Crystal & Symmetry & Functional & Lattice constant a [Å] & Lattice constant b [Å] & Lattice constant c [Å] & Density [g/cm³] & Mean distance to the nearest neighbour [Å] & Β of the conventional cell [°] \\
\hline
monoclinic CrCuO2 & C2/m & GGA-PBEsol & 4.931 & 2.959 & 5.962 & 5.835 & 1.872 & 105.1 \\